orthorhombic Rb₅KAu₆ intermetallic (Immm)
functional: DFT (r2SCAN)
energy above the hull (EAH): 27 meV atom⁻¹
E_coh per atom: 2.39 eV/atom
theoretical density: 6.78 g/cm3
SOC-corrected formation energy: -0.239 eV/atom